PBE gives aluminium sulfide (Al2S3) [No. 167] (+3% biaxial strain in the (0001) plane) an ε(0) of 18.
PBEsol gives marcasite-type OsP2 [Pnnm] (+2% uniaxial strain along [100], other dimensions held) (remark: doubtful) an ε(0) of 31.
PBEsol+D3(BJ) predicts that cubic perovskite potassium magnesium fluoride has an ε(0) of 7. Measurements on it find a static permittivity of 5.98.
PBE predicts that Mg4SnSiO8 [No. 216] (+3% biaxial strain in the (001) plane) has an ε(0) of 12.